First-principles data

tetragonal ZnAl2SnN4 (zinc aluminum tin nitride) in I-42m (temperature: 300, grain: 20) was studied in hybrid DFT (HSE06), where its maximum directional lattice thermal conductivity κ_lat at T = 300 K (BTE with HSE06 force constants) equals 88.47 W m⁻¹ K⁻¹, its average isotopically pure lattice thermal conductivity at 300 K (BTE, HSE06) equals 89.53 W m⁻¹ K⁻¹, its HSE06-BTE ratio of four-phonon to total scattering for heat-conducting modes at T = 300 K equals 2.6 %, its mean free path above which phonons carry half of the heat at 300 K (Boltzmann transport, HSE06) equals 279.6 nm, its aa component of the lattice thermal conductivity tensor at 300 K (phonon Boltzmann equation, DFT-HSE06) equals 88.47 W m⁻¹ K⁻¹ and its lattice contribution to the thermal conductivity along b at 300 K (Boltzmann transport, HSE06 hybrid functional) equals 88.47 W m⁻¹ K⁻¹.
A (211)-oriented surface of orthorhombic Ni2CrMoO8 (nickel chromium molybdenum oxide) in Amm2 was studied in DFT (r2SCAN), where its surface energy per unit area equals 0.6 J/m^2.